With r2SCAN meta-GGA, we obtain for the ScMoO4F (110) surface in C2/c a surface energy of 0.5 J/m².

With r2SCAN+rVV10, we obtain for the (001) surface of HgMn4Te4 in P4/nmm a surface energy of 0.1 J/m².